Relaxed structures from a DFT study of randomly placed Zn atoms on Rh sites in Rh (Fm-3m); 5.8 per 100 lattice sites

They can include metastable forms, forms that only their symmetry keeps from distorting, and reference structures, such as a clean host or a free molecule. Many lattices were held, and may come from another functional. Learned potentials proposed many of the starting structures, and made any amorphous part.

A periodic cell (196 Rh and 12 Zn atoms), relaxed in PBEsol with the lattice free:
208
Lattice="3.7776 -9.4338 9.4387 3.7715 -7.5491 -11.326 13.2121 5.6608 0.0045" pbc="T T T"
Rh 5.653 -7.554 -9.448
Rh 7.537 -5.661 -9.437
Rh 11.325 -5.658 -9.432
Rh 9.43 -3.773 -9.433
Rh 13.211 -3.78 -9.425
Rh 16.973 -3.776 -9.431
Rh 15.1 -1.881 -9.429
Rh 9.43 -9.44 -7.561
Rh 11.321 -7.561 -7.558
Rh 5.664 -5.672 -7.554
Rh 11.325 -3.792 -7.552
Rh 15.099 -3.775 -7.555
Rh 5.671 -9.433 -7.544
Rh 3.771 -7.551 -7.541
Rh 7.551 -7.534 -7.545
Rh 9.44 -5.658 -7.548
Rh 13.204 -5.67 -7.541
Rh 16.98 -5.672 -7.547
Zn 7.54 -3.781 -7.538
Rh 13.19 -1.882 -7.548
Rh 15.095 0.001 -7.539
Rh 5.665 -11.333 -5.667
Rh 9.437 -11.318 -5.656
Rh 7.554 -9.437 -5.664
Rh 11.325 -9.433 -5.664
Rh 5.661 -7.558 -5.679
Zn 9.442 -7.554 -5.661
Rh 13.207 -7.56 -5.67
Rh 16.998 -7.537 -5.664
Rh 3.783 -5.665 -5.668
Rh 7.534 -5.671 -5.653
Rh 11.324 -5.664 -5.655
Rh 1.891 -3.772 -5.66
Rh 5.652 -3.778 -5.657
Rh 9.431 -3.783 -5.656
Rh 13.212 -3.778 -5.663
Rh 16.986 -3.78 -5.667
Rh 11.333 -1.891 -5.658
Rh 15.089 -1.904 -5.664
Rh 13.209 0.002 -5.66
Rh 15.099 -5.654 -5.646
Rh 7.548 -1.881 -5.648
Rh 9.446 -13.215 -3.776
Rh 7.552 -11.319 -3.776
Rh 11.321 -11.321 -3.758
Rh 15.1 -11.324 -3.769
Zn 5.652 -9.431 -3.775
Rh 9.43 -9.436 -3.775
Rh 13.22 -9.423 -3.76
Rh 16.99 -9.426 -3.779
Rh 11.322 -7.551 -3.779
Rh 15.094 -7.559 -3.762
Rh 3.771 -7.545 -3.774
Rh 7.542 -7.55 -3.772
Rh 18.881 -7.546 -3.768
Rh 5.653 -5.67 -3.781
Rh 9.438 -5.65 -3.774
Rh 13.215 -5.667 -3.769
Rh 16.985 -5.666 -3.767
Rh 3.77 -3.779 -3.776
Rh 7.542 -3.782 -3.789
Rh 11.319 -3.779 -3.776
Rh 15.11 -3.769 -3.772
Rh 5.651 -1.882 -3.772
Rh 9.44 -1.888 -3.79
Rh 13.213 -1.889 -3.766
Rh 7.54 -0.001 -3.773
Rh 11.324 0.007 -3.776
Zn 15.102 -0.007 -3.766
Rh 13.212 1.893 -3.768
Rh 9.427 -15.091 -1.882
Rh 7.548 -13.207 -1.887
Rh 11.323 -13.217 -1.884
Rh 15.093 -13.219 -1.88
Rh 5.669 -11.325 -1.889
Rh 9.421 -11.326 -1.89
Rh 13.23 -11.322 -1.894
Zn 16.98 -11.326 -1.882
Rh 7.556 -9.424 -1.884
Rh 11.323 -9.429 -1.903
Rh 15.099 -9.432 -1.884
Rh 18.871 -9.434 -1.883
Rh 16.991 -7.554 -1.886
Rh 5.652 -7.542 -1.879
Rh 9.435 -7.543 -1.897
Rh 13.208 -7.544 -1.884
Rh 3.784 -5.663 -1.884
Rh 7.542 -5.654 -1.887
Rh 11.334 -5.683 -1.893
Rh 15.106 -5.655 -1.889
Rh 1.896 -3.754 -1.89
Rh 5.654 -3.78 -1.886
Rh 9.438 -3.781 -1.888
Rh 13.196 -3.777 -1.886
Rh 16.983 -3.774 -1.875
Rh 3.79 -1.883 -1.884
Zn 7.551 -1.892 -1.887
Rh 11.322 -1.882 -1.892
Rh 15.094 -1.901 -1.885
Rh 5.653 0.018 -1.882
Rh 9.447 0.005 -1.884
Rh 13.194 0.004 -1.883
Rh 11.334 1.896 -1.881
Rh 13.203 3.767 -1.885
Rh 7.546 -15.099 0.002
Rh 9.43 -13.208 0.005
Rh 7.562 -11.316 -0.004
Zn 11.325 -11.303 -0.015
Rh 15.098 -11.309 -0.002
Rh 5.666 -9.442 -0.003
Rh 9.435 -9.422 0
Rh 13.22 -9.43 0.011
Rh 16.986 -9.433 0.009
Rh 3.781 -7.557 -0.007
Rh 7.543 -7.55 -0.008
Rh 11.337 -7.565 0.005
Rh 18.872 -7.55 0.008
Zn 15.097 -7.548 0.002
Rh 5.661 -5.657 0.014
Rh 9.448 -5.658 -0.001
Rh 13.209 -5.666 0
Rh 16.993 -5.655 -0.001
Rh 3.77 -3.775 -0.005
Rh 7.552 -3.779 0.017
Rh 11.326 -3.775 0.001
Rh 15.088 -3.774 0.013
Rh 1.884 -1.894 0
Rh 5.658 -1.89 0.004
Rh 9.453 -1.9 0.003
Rh 13.207 -1.89 -0.001
Rh -0.001 0 0
Rh 3.78 0.008 0
Rh 7.547 -0.005 0.004
Rh 11.327 0.001 0.012
Zn 15.097 0 -0.001
Rh 5.656 1.888 0.008
Rh 9.439 1.894 0.006
Rh 13.214 1.888 0.004
Rh 11.325 3.777 0.001
Rh 7.559 -13.211 1.889
Rh 5.67 -11.32 1.891
Rh 9.434 -11.323 1.895
Zn 13.232 -11.312 1.903
Rh 7.555 -9.43 1.892
Rh 11.321 -9.435 1.892
Rh 15.107 -9.428 1.897
Rh 5.669 -7.556 1.893
Rh 13.21 -7.558 1.896
Rh 9.438 -7.547 1.887
Rh 16.994 -7.54 1.899
Rh 3.781 -5.664 1.886
Rh 7.55 -5.674 1.879
Rh 11.323 -5.668 1.9
Rh 15.101 -5.653 1.893
Rh 1.891 -3.766 1.895
Rh 5.655 -3.783 1.873
Rh 9.444 -3.775 1.893
Rh 13.216 -3.777 1.885
Rh 16.992 -3.773 1.888
Rh 3.772 -1.884 1.893
Rh 7.545 -1.885 1.877
Rh 11.325 -1.889 1.9
Rh 15.098 -1.887 1.897
Rh 5.663 0.007 1.89
Rh 9.446 0.005 1.872
Rh 13.207 -0.001 1.895
Rh 11.327 1.895 1.893
Rh 7.56 -11.325 3.776
Rh 5.654 -9.439 3.784
Rh 9.441 -9.431 3.778
Rh 13.218 -9.413 3.8
Rh 3.775 -7.546 3.769
Rh 7.55 -7.531 3.773
Rh 11.324 -7.545 3.782
Rh 15.1 -7.545 3.77
Rh 5.656 -5.664 3.776
Rh 9.436 -5.663 3.781
Rh 13.211 -5.658 3.777
Rh 16.987 -5.667 3.771
Rh 3.789 -3.776 3.777
Zn 7.547 -3.776 3.768
Rh 11.325 -3.772 3.774
Rh 15.105 -3.769 3.787
Rh 9.433 -1.87 3.768
Rh 13.199 -1.886 3.776
Rh 11.32 0.007 3.783
Rh 15.105 -0.004 3.762
Rh 5.676 -11.324 5.657
Rh 7.553 -9.42 5.669
Rh 5.659 -7.548 5.66
Rh 9.441 -7.531 5.661
Rh 13.217 -7.549 5.667
Rh 3.773 -5.664 5.665
Rh 7.547 -5.665 5.662
Rh 11.331 -5.666 5.67
Rh 15.1 -5.649 5.664
Zn 9.441 -3.763 5.677
Rh 13.2 -3.776 5.678
Rh 16.998 -3.771 5.668
Rh 11.331 -1.874 5.669
Rh 15.096 -1.891 5.66
Rh 5.66 -9.44 7.55
Rh 11.331 -7.564 7.555
Rh 3.778 -7.546 7.552
Rh 7.539 -7.536 7.554
Rh 9.446 -5.673 7.562
Rh 13.209 -5.674 7.551
Rh 15.101 -3.77 7.553

A periodic cell (196 Rh and 12 Zn atoms), relaxed in PBEsol with the lattice free:
208
Lattice="3.7757 -7.5476 -11.326 -11.3238 3.7741 -7.5496 7.5492 11.3212 -3.7758" pbc="T T T"
Rh -0.002 7.543 -22.639
Rh -1.881 3.769 -20.763
Rh -0.01 5.65 -20.758
Rh -5.657 -1.89 -18.866
Rh -3.762 0.016 -18.882
Rh -1.886 1.881 -18.876
Zn -3.778 3.778 -18.879
Rh 0.004 3.781 -18.88
Rh -1.882 5.673 -18.882
Rh 1.884 5.668 -18.892
Rh 0.005 7.548 -18.878
Rh -5.656 -3.778 -16.99
Rh -7.539 -1.881 -16.991
Rh -3.768 -1.877 -16.989
Rh -5.673 0.014 -17.009
Rh -1.877 0.013 -16.983
Rh -3.777 1.88 -16.994
Rh 0.012 1.882 -16.985
Rh 3.77 1.89 -16.993
Zn -1.879 3.774 -16.983
Rh 1.883 3.773 -16.992
Rh 5.656 3.793 -16.989
Rh 3.777 5.65 -16.982
Rh -3.776 5.671 -16.987
Rh 0.003 5.674 -16.989
Rh -1.89 7.534 -16.986
Rh 1.904 7.535 -16.989
Zn 0 9.438 -16.982
Rh -3.766 -3.778 -15.101
Zn -0.003 -3.773 -15.098
Rh -5.661 -1.896 -15.107
Rh -1.9 -1.884 -15.104
Rh 1.888 -1.885 -15.098
Rh -7.55 0.007 -15.105
Rh -3.782 -0.002 -15.109
Rh -0.008 -0.004 -15.11
Rh 3.769 -0.004 -15.094
Rh -5.653 1.875 -15.103
Rh -1.887 1.88 -15.087
Rh 1.888 1.888 -15.097
Zn 5.655 1.891 -15.104
Rh -3.78 3.774 -15.104
Rh 0.008 3.775 -15.092
Rh 3.768 3.784 -15.096
Rh 7.555 3.773 -15.104
Rh -1.882 5.668 -15.091
Rh 1.879 5.664 -15.099
Rh 5.673 5.659 -15.094
Rh -3.778 7.539 -15.099
Rh 0.006 7.539 -15.095
Rh 3.772 7.548 -15.096
Rh -1.895 9.436 -15.097
Rh 1.896 9.437 -15.097
Rh 0.011 -5.681 -13.202
Rh -1.894 -3.78 -13.209
Rh 1.888 -3.774 -13.215
Rh -3.796 -1.88 -13.217
Rh 0 -1.888 -13.21
Rh 3.77 -1.887 -13.212
Rh -5.655 0.004 -13.21
Rh -1.881 -0.013 -13.21
Rh 1.882 -0.003 -13.218
Rh 5.653 -0.007 -13.222
Rh -7.546 1.871 -13.201
Rh -3.771 1.884 -13.216
Rh 0.01 1.882 -13.214
Rh 3.773 1.885 -13.21
Rh 7.548 1.892 -13.233
Rh -5.672 3.775 -13.209
Rh -1.905 3.775 -13.23
Rh 1.893 3.771 -13.21
Rh 5.657 3.771 -13.208
Rh 9.442 3.781 -13.216
Rh -3.774 5.66 -13.21
Rh 0.002 5.66 -13.212
Rh 3.773 5.658 -13.213
Rh 7.542 5.659 -13.216
Rh 1.892 7.549 -13.22
Rh -5.647 7.551 -13.216
Rh -1.89 7.556 -13.213
Rh 5.654 7.556 -13.213
Rh -3.789 9.424 -13.217
Rh 0.005 9.443 -13.223
Rh -1.901 11.318 -13.211
Rh 1.891 -5.656 -11.309
Rh -0.002 -3.772 -11.332
Rh 3.771 -3.771 -11.321
Rh -1.892 -1.883 -11.335
Rh 1.891 -1.891 -11.331
Rh 5.663 -1.894 -11.335
Rh -7.549 0.003 -11.321
Rh -3.769 -0.003 -11.321
Rh 0.003 0.004 -11.319
Zn 3.775 0.002 -11.317
Rh -9.446 1.894 -11.328
Rh -5.653 1.879 -11.325
Rh -1.889 1.89 -11.329
Rh 1.884 1.895 -11.319
Rh 5.659 1.901 -11.337
Rh -7.537 3.777 -11.331
Rh -3.778 3.776 -11.326
Rh -0.005 3.781 -11.336
Rh 3.766 3.772 -11.323
Rh 7.553 3.754 -11.334
Rh 1.896 5.648 -11.319
Rh 9.42 5.648 -11.326
Rh -5.661 5.665 -11.318
Rh -1.876 5.655 -11.326
Rh 5.67 5.655 -11.33
Rh 0.002 7.548 -11.331
Rh 3.772 7.545 -11.32
Rh -3.777 7.553 -11.32
Rh 7.559 7.552 -11.338
Rh -5.649 9.441 -11.325
Rh -1.88 9.436 -11.336
Rh 1.886 9.432 -11.327
Rh -3.769 11.328 -11.318
Rh 0.002 11.319 -11.319
Rh -1.89 13.213 -11.322
Rh 1.886 -3.773 -9.432
Rh -3.769 -1.886 -9.426
Rh 0.006 -1.89 -9.443
Rh 3.779 -1.884 -9.437
Rh -5.656 -0.004 -9.438
Rh -1.886 0.004 -9.439
Rh 1.883 0.001 -9.422
Rh 5.679 0.004 -9.421
Zn -7.553 1.883 -9.443
Rh -3.787 1.891 -9.438
Rh 0.008 1.886 -9.448
Rh 3.777 1.889 -9.435
Rh -9.437 3.773 -9.443
Rh -5.656 3.772 -9.428
Rh -1.889 3.772 -9.433
Rh 1.879 3.782 -9.42
Rh 5.662 3.767 -9.439
Rh -7.549 5.643 -9.443
Rh -3.773 5.661 -9.437
Rh -0.002 5.666 -9.443
Rh 3.788 5.657 -9.426
Rh 7.563 5.66 -9.436
Rh -5.666 7.545 -9.445
Rh -1.894 7.54 -9.44
Rh 1.886 7.542 -9.435
Rh 5.663 7.536 -9.447
Rh -3.767 9.43 -9.422
Rh 0.002 9.427 -9.435
Rh 3.777 9.44 -9.431
Rh -1.882 11.318 -9.447
Rh 1.885 11.318 -9.438
Rh 0.004 13.207 -9.448
Rh -1.886 -1.887 -7.551
Rh -0.008 0.006 -7.555
Rh 3.784 -0.012 -7.568
Rh -1.888 1.887 -7.556
Rh 1.885 1.893 -7.551
Rh 5.655 1.882 -7.556
Rh -7.549 3.783 -7.557
Rh 0 3.771 -7.556
Rh 5.665 5.669 -7.553
Rh -0.001 7.546 -7.552
Rh 3.78 7.548 -7.567
Rh -3.773 7.552 -7.551
Rh 7.548 7.554 -7.553
Rh -1.888 9.44 -7.559
Rh 5.67 9.429 -7.56
Rh -0.002 11.318 -7.551
Rh 3.78 11.33 -7.563
Rh 1.886 13.2 -7.555
Rh 1.881 -1.891 -7.549
Rh -3.772 -0.011 -7.543
Rh -5.653 1.88 -7.54
Rh -3.777 3.77 -7.537
Rh 3.777 3.767 -7.548
Rh -5.675 5.67 -7.538
Rh -1.891 5.668 -7.55
Rh 1.886 5.666 -7.547
Rh 1.885 9.425 -7.537
Rh 1.886 -3.765 -5.661
Rh -0.004 -1.893 -5.67
Rh -1.859 0.004 -5.67
Zn 1.896 0.009 -5.665
Rh -3.773 1.885 -5.667
Rh 3.785 1.907 -5.655
Rh -5.667 3.773 -5.664
Rh -1.88 3.782 -5.67
Rh 1.874 3.76 -5.651
Rh -3.773 5.661 -5.667
Rh -0.002 5.671 -5.662
Zn 3.777 5.661 -5.666
Rh -1.875 7.546 -5.655
Rh 1.884 7.542 -5.656
Rh 5.679 7.551 -5.66
Zn 3.786 9.437 -5.668
Rh 7.555 9.446 -5.673
Rh 5.669 11.327 -5.667
Rh -0.009 1.893 -5.645
Rh -0.005 -0.001 -3.781
Rh -1.905 1.879 -3.784
Rh 1.885 1.887 -3.783
Rh -0.015 3.774 -3.778
Rh 3.784 3.777 -3.77
Rh 1.887 5.673 -3.776
Rh 3.774 7.539 -3.762
Rh 5.665 9.433 -3.765
Zn -0.007 1.871 -1.885
Zn 1.888 3.765 -1.899
Rh 3.771 5.669 -1.9

A periodic cell (196 Rh and 12 Zn atoms), relaxed in PBEsol with the lattice free:
208
Lattice="0.0016 7.5476 11.324 0.0036 -11.3227 7.55 15.0981 -0.0023 0.0037" pbc="T T T"
Rh 3.782 -1.886 1.893
Rh 7.561 -1.885 1.896
Zn 11.334 -1.887 1.886
Rh 15.081 -1.879 1.888
Rh 1.881 0.003 1.887
Rh 5.661 0.009 1.881
Rh 9.441 0.02 1.892
Rh 13.215 0.012 1.891
Rh 1.889 -5.652 3.783
Rh 5.657 -5.659 3.785
Rh 9.446 -5.658 3.789
Rh 13.213 -5.657 3.782
Rh 3.775 -3.777 3.776
Rh 7.551 -3.777 3.771
Rh 11.33 -3.779 3.777
Rh 15.097 -3.784 3.769
Rh 1.885 -1.885 3.762
Rh 5.653 -1.884 3.764
Rh 9.444 -1.887 3.78
Rh 13.217 -1.887 3.777
Rh 3.779 -0.001 3.783
Rh 7.545 0.001 3.785
Rh 11.331 0.008 3.79
Rh 15.094 0.021 3.786
Rh 1.892 1.869 3.782
Rh 5.668 1.887 3.773
Rh 9.44 1.875 3.788
Rh 13.202 1.878 3.785
Rh 5.654 -7.547 5.641
Rh 9.457 -7.551 5.671
Rh 13.221 -7.552 5.663
Rh 1.877 -7.548 5.651
Rh 0.009 -5.65 5.672
Rh 3.777 -5.672 5.652
Rh 7.544 -5.661 5.655
Rh 11.321 -5.662 5.672
Rh 1.894 -3.775 5.663
Rh 5.663 -3.772 5.657
Rh 9.434 -3.773 5.654
Rh 13.209 -3.783 5.664
Rh 3.763 -1.882 5.657
Rh 7.545 -1.882 5.655
Rh 11.337 -1.899 5.656
Zn 15.094 -1.894 5.662
Rh 1.886 -0.001 5.681
Rh 5.66 0 5.657
Rh 9.444 -0.006 5.675
Rh 13.203 0.003 5.667
Rh 0.002 1.875 5.669
Rh 3.769 1.893 5.659
Rh 7.552 1.886 5.661
Rh 11.324 1.895 5.673
Rh 1.899 3.771 5.661
Rh 5.657 3.763 5.666
Rh 13.214 3.763 5.683
Rh 3.774 -11.318 7.547
Rh 7.556 -11.314 7.547
Rh 1.888 -9.44 7.548
Rh 5.662 -9.444 7.544
Rh 9.435 -9.446 7.546
Zn 7.539 -7.543 7.545
Rh 11.326 -7.547 7.544
Rh 1.884 -5.659 7.547
Rh 5.672 -5.657 7.546
Rh 13.209 -5.663 7.541
Rh 0.016 -3.772 7.547
Zn 3.79 -3.788 7.545
Rh 7.545 -3.787 7.548
Rh 5.673 -1.887 7.539
Rh 9.429 -1.9 7.535
Rh 3.78 -0.007 7.546
Rh 7.543 -0.002 7.549
Rh 1.896 1.894 7.543
Rh 5.665 1.882 7.549
Rh 9.423 1.883 7.547
Rh 3.781 3.771 7.548
Rh 7.553 3.769 7.549
Rh 11.324 3.762 7.549
Rh 15.094 3.763 7.537
Rh 11.33 -11.312 7.551
Rh 15.099 -11.322 7.553
Rh 13.221 -9.432 7.551
Rh 0.011 -7.555 7.564
Zn 3.776 -7.547 7.56
Rh 9.432 -5.65 7.555
Rh 11.329 -3.779 7.552
Rh 1.899 -1.898 7.551
Rh 13.205 -1.906 7.555
Rh 0.002 -0.005 7.556
Rh 11.334 0.004 7.558
Rh 13.22 1.878 7.557
Rh 11.338 -9.454 9.44
Rh 0.005 -9.43 9.439
Rh 3.776 -9.45 9.448
Rh 7.554 -9.439 9.437
Rh 13.192 -7.551 9.436
Rh 1.9 -7.548 9.436
Zn 9.45 -7.547 9.445
Zn 15.098 -5.656 9.439
Rh 7.541 -5.647 9.447
Rh 11.354 -5.644 9.443
Rh 1.898 -3.763 9.432
Rh 5.664 -3.783 9.435
Rh 9.438 -3.778 9.442
Rh 13.216 -3.773 9.442
Rh 3.788 -1.895 9.435
Rh 7.543 -1.896 9.434
Rh 11.324 -1.896 9.436
Rh 15.09 -1.909 9.428
Zn 1.886 0 9.443
Rh 5.656 -0.004 9.439
Zn 9.435 -0.005 9.437
Rh 13.215 -0.006 9.43
Rh 3.784 1.884 9.436
Rh 7.541 1.893 9.438
Rh 11.324 1.888 9.443
Rh 15.093 1.902 9.444
Rh 1.896 3.761 9.433
Rh 5.657 3.777 9.43
Rh 9.446 3.764 9.432
Rh 13.209 3.771 9.444
Rh 3.771 5.652 9.438
Rh 7.542 5.652 9.431
Rh 11.339 5.653 9.445
Zn 15.098 5.653 9.446
Rh 5.671 -7.553 9.459
Rh 3.775 -5.658 9.457
Zn 0.008 -7.552 11.324
Rh 11.347 -7.551 11.331
Rh 3.767 -7.546 11.318
Rh 7.547 -7.546 11.324
Rh 1.893 -5.657 11.331
Rh 5.664 -5.659 11.333
Rh 9.455 -5.661 11.347
Rh 13.204 -5.67 11.336
Rh 0.006 -3.774 11.333
Rh 3.774 -3.767 11.32
Rh 7.555 -3.777 11.33
Rh 11.326 -3.764 11.329
Rh 1.888 -1.89 11.327
Rh 5.658 -1.892 11.324
Rh 9.448 -1.902 11.323
Rh 13.219 -1.891 11.332
Rh 3.786 0.002 11.329
Rh 7.553 -0.005 11.327
Zn 11.329 -0.001 11.337
Rh 15.083 -0.007 11.34
Rh 1.892 1.889 11.327
Rh 5.667 1.891 11.323
Rh 9.435 1.896 11.328
Rh 13.218 1.889 11.336
Rh 3.775 3.77 11.326
Rh 7.551 3.775 11.322
Rh 11.324 3.754 11.323
Rh 15.097 3.756 11.327
Rh 1.893 5.657 11.333
Rh 5.665 5.658 11.334
Rh 9.429 5.665 11.321
Rh 13.209 5.666 11.331
Rh 9.435 -7.554 13.196
Rh 0.005 -5.658 13.225
Rh 3.78 -5.652 13.215
Rh 7.55 -5.66 13.221
Rh 11.33 -5.666 13.221
Rh 1.888 -3.778 13.215
Rh 5.669 -3.768 13.211
Rh 9.439 -3.768 13.214
Rh 13.218 -3.777 13.204
Rh 3.774 -1.892 13.208
Rh 7.555 -1.894 13.205
Rh 11.332 -1.898 13.222
Rh 15.098 -1.888 13.215
Rh 1.892 0.005 13.213
Rh 5.676 0.002 13.219
Rh 9.425 0.001 13.221
Rh 13.21 -0.001 13.238
Rh 0.003 1.877 13.21
Rh 3.774 1.886 13.205
Rh 7.554 1.883 13.211
Rh 11.329 1.904 13.224
Rh 1.886 3.782 13.213
Rh 5.666 3.765 13.21
Rh 9.435 3.768 13.218
Rh 13.226 3.759 13.214
Rh 1.898 -5.66 15.089
Rh 5.665 -5.66 15.099
Rh 9.448 -5.653 15.096
Rh 13.214 -5.655 15.099
Rh 0.005 -3.766 15.099
Rh 3.78 -3.778 15.101
Rh 7.549 -3.774 15.103
Rh 11.335 -3.777 15.106
Rh 1.894 -1.892 15.097
Rh 5.666 -1.893 15.102
Rh 9.438 -1.895 15.096
Rh 13.213 -1.895 15.1
Rh 0.002 0.001 15.1
Rh 3.781 -0.006 15.086
Rh 7.546 -0.001 15.107
Rh 11.331 -0.005 15.091
Rh 1.898 -3.775 16.986
Rh 5.663 -3.772 16.992
Rh 9.442 -3.781 16.989
Rh 13.207 -3.769 16.995
Rh 0.006 -1.909 16.982
Rh 3.781 -1.884 16.982
Rh 7.547 -1.889 16.983
Rh 11.325 -1.883 16.985
